According to r²SCAN, Hf₆MoZn₅ (Cmmm, #65) has a r2SCAN plasma frequency of 2.68 eV, a 300 K resistivity of 8-nm-wide square nanowires calculated with the r²SCAN functional of 58.8 μΩ·cm, a phonon-limited resistivity at 77 K from the Ziman formula (r2SCAN) of 10.78 μΩ·cm, a τ_Drude (300 K, r2SCAN) of 11.6 fs, a phonon-limited temperature coefficient of resistivity α (r2SCAN, 300 K) of 0.352 % per K and a maximum-to-minimum directional resistivity ratio from the r²SCAN functional of 2.19. At the r2SCANh level, CaBi₂O₄ (C2/c, #15) shows a volume per atom of 18 Å³/atom. At the r²SCAN level, Fe₄Pd₃Au (I4/mmm, #139) shows a volume per atom of 14 Å³/atom. At the r2SCAN+rVV10 level, ZrNbVWO₁₀ (P2, #3) shows a volume per atom of 14 Å³/atom. At the HSE06 level, SnSb₂Te₄ (P2/m, #10) (remark: without spin-orbit coupling) shows a theoretical energy gap of 0.0 eV. According to r2SCAN+rVV10, Ag₂CdGeTe₃Se (Cm, #8) has a ρ of 5.95 g/cc, a decomposition energy ΔEd (compound minus competing phases) of 27 meV per atom and a cohesive energy of 2.95 eV atom⁻¹. At the Boltzmann equation in PET-OMat, on a structure that the potential relaxed and DFT didn't level, PbCu₂O₂ (C2/c, #15) (temperature: 300) shows an orientationally averaged κph at T = 300 K from the BTE with MLIP force constants of 2.41 W/m·K, a largest principal value of the lattice thermal conductivity tensor at 300 K (machine learning interatomic potential, phonon BTE) of 3.00 W/m·K, a smallest principal value of the MLIP-based BTE lattice thermal conductivity tensor at 300 K of 2.06 W/m·K, a max-to-min anisotropy ratio of the phonon thermal conductivity at 300 K from BTE calculations with a machine-learned force field of 1.46, an average lattice thermal conductivity without isotope scattering at 300 K from the Boltzmann transport equation with a machine-learned interatomic potential of 2.43 W/m·K and a mean relative phonon linewidth at 300 K (BTE, machine-learning potential) of 2.64 %. At the r2SCAN+rVV10 level, Co₂CrRh₃S₈ (R3̄m, #166) shows a volume per atom of 17 Å³/atom.